First-principles data

| compound | symmetry | theory | enthalpy of mixing ΔH_mix from the Cm end members InAl3As4 and InGa3As4 [meV atom⁻¹] |
|---|---|---|---|
| InAlGa2As4 | Cm | optB88-vdW | 3.029 |